Computed values

Formula, Space group, Case, Functional, Remark, Result
Mg9Al2P8, Cc, -, HSE06, -, calculated minimum vertical gap between the valence and conduction bands 1.98 eV
HoWO4Cl, C2/m, Hf_Ho center, the study of a defect in HSE06 (on r2SCAN's structures), 4f levels left out, EC − ED (HSE06) 1.04 eV; depth of the deepest CTL from the closest band edge (HSE06 hybrid functional) 1.04 eV
Zn3SbTe2, Imm2, -, r2SCAN+rVV10, -, density 5.71 g/cc; signed distance to the hull of all other phases (positive above) 89 meV atom⁻¹; cohesive energy 2.43 eV/atom; density of states at the Fermi level 0.31 per eV per atom
CuAg5, P4/mmm, -, r²SCAN, -, atomic volume 16 Å³/atom
InHf4S8(311) surface, F-43m, -, r²SCAN, -, γ_surf 0.5 J/m2
CsPrTe2(10-14) surface, R-3m, against: GaAs, r2SCAN+rVV10, 4f levels left out, depth of the valence band maximum below the vacuum level in semilocal DFT 4.56 eV; χ (semilocal DFT) 3.04 eV
Y6Ta5C11, R-3m, -, r²SCAN, -, calculated band gap 0.0 eV
Ca2GaTaO6(110) surface, P21/c, -, r²SCAN, -, γ_surf 1.4 J/m2